Computed values

| Formula | Theory | Remark | Specific mass [g cm⁻³] |
|---|---|---|---|
| non-crystalline Ge0.18Te0.32Se0.5 | r2SCAN+rVV10 | a learned potential made the glass | 4.74 |